Computed values

Crystal	Symmetry	Functional	Shear modulus [GPa]	Modulus of elasticity [GPa]	Poisson's ratio (μ)	Theoretical density [g/cc]	Bulk modulus [GPa]	Ranganathan–Ostoja-Starzewski anisotropy index	measured
Pd3Ge4	R-3m	r2SCAN meta-GGA	30.3	83.8	0.38	8.31	121	1.2	-
NbBaAsO6	P312	r2SCAN meta-GGA	41.9	111	0.32	5.03	95.4	1.6	-
BaY2O4	Pnma	r2SCAN meta-GGA	63.6	163	0.28	5.77	123	0.11	Young's modulus = 108 GPa (orthorhombic)
RuMoNb2	Fm-3m	r2SCAN meta-GGA	108	282	0.30	9.82	241	0.55	-
wülfingite (ZnO2H2)	-	r2SCAN meta-GGA	17.1	45.5	0.33	3.15	45.1	0.32	density = 3.05 g/cm³ (ε)
Sr2Al3O6F	P-1	r2SCAN meta-GGA	49.8	125	0.26	3.74	86.1	0.10	-
Bi4Y5Sb	I4/m	r2SCAN+rVV10	37.6	93.7	0.25	7.55	61.4	1.1	-
PbK2O3	Cmc2_1	r2SCAN meta-GGA	19.1	50.2	0.31	4.98	43.5	1.5	-
TmPrS3	P2_1/m	r2SCAN meta-GGA	41.0	106	0.29	5.86	82.3	0.16	-
LaCaC4	C2/m	r2SCAN meta-GGA	35.5	92.2	0.30	3.81	72.3	4.4	-
Ni2P2Se3S3	P1	r2SCAN+rVV10	23.2	57.6	0.24	4.24	28.2	6.3	-
C2H4O	P21/c	r2SCAN+rVV10	6.3	16.0	0.28	1.27	12.0	0.65	-
SnRhCoTi	F-43m	r2SCAN meta-GGA	71.9	190	0.32	9.08	181	1.0	-
Cu5Sr2F14	C2/c	r2SCAN meta-GGA	12.3	34.9	0.41	4.86	65.6	27	-
ScRhSi	Pnma	r2SCAN meta-GGA	82.1	210	0.28	6.12	158	0.25	-
Rh5Y	P6/mmm	r2SCAN meta-GGA	81.2	214	0.32	10	197	0.18	-
Nb5Ga3	I4/mcm	r2SCAN meta-GGA	98.6	249	0.26	8.27	176	0.09	-
CrB3	R-3m	r2SCAN meta-GGA	203	454	0.12	4.29	175	0.88	-
ilmenite-type SnMgO3	R-3	r2SCAN meta-GGA	84.6	216	0.28	5.62	158	0.19	-
GdY3O6	C2	r2SCAN meta-GGA	64.0	168	0.31	5.71	147	0.11	-
NiNbTi	Fmmm	r2SCAN meta-GGA	58.6	158	0.35	7.33	178	0.80	-
HfNbNiSi2	C2/m	r2SCAN meta-GGA	108	273	0.26	8.67	193	0.19	-
In2Hf4CN	P-3m1	r2SCAN meta-GGA	91.1	226	0.24	11.7	146	0.28	-
Ga4Ir5Ca2	Fmmm	r2SCAN meta-GGA	50.6	135	0.33	10.9	133	0.22	-